## ordered Al0.5In0.5N in P-4m2, No. 115
PBEsol+D3 results
calculated bandgap energy: 1.28 eV
experimental value: Al0.5In0.5N (alloy, wurtzite, P63mc): optical gap 2.56 eV (film, sputtered on sapphire, degenerate n-type 10^20-10^21 cm-3, Burstein-Moss shifted)